Task: estimate the r2SCAN result for K3Pb5ThF17 (1 3 -1) [Pm, monoclinic].
Answer: specific surface energy 0.4 J/m²

Task: estimate the r2SCAN result for K4ZnSeS2 (1 1 -1) [P-1, triclinic].
Answer: specific surface energy 0.3 J/m²

Q: What does r2SCAN give for the (011) surface of Ba2LaGaSe5 [Ima2]?
A: The specific surface energy is 0.5 J/m².

Task: estimate the r²SCAN+U result for the (001) surface of NiGeO3 [Pnma].
Answer: specific surface energy 0.4 J/m²

Task: estimate the r2SCAN result for TaNbB4 (11-24) [P6/mmm, hexagonal].
Answer: specific surface energy 1.9 J/m²

Task: estimate the r2SCAN result for the (10-1) surface of MgGa6Al5Nb3O24 [Cm].
Answer: specific surface energy 1.1 J/m²

Task: estimate the r2SCAN result for Hf7ZrO16 (1 0 1) [P-1, triclinic].
Answer: specific surface energy 1.5 J/m²

Q: What does r²SCAN+rVV10 give for TlHg3Cd3GeSb3Se12 (11-20) [R3, rhombohedral] (remark: may be polar)?
A: The specific surface energy is 0.5 J/m².

Task: estimate the r2SCAN result for the (21-31) surface of Al7Si2P7 [R3m] (remark: may be polar).
Answer: specific surface energy 1.2 J/m²

Q: What does r²SCAN+rVV10 give for OF2 (1 1 0) [Imm2, orthorhombic]?
A: The specific surface energy is 0.1 J/m².

Q: What does PBEsol give for the (110) surface of Fe3Be2Si3 [P4/mmm] (no spin)?
A: The specific surface energy is 2.1 J/m².

Q: What does r²SCAN+rVV10 give for Ta4W3Sn (1 1 0) [Im-3m, cubic]?
A: The specific surface energy is 2.8 J/m².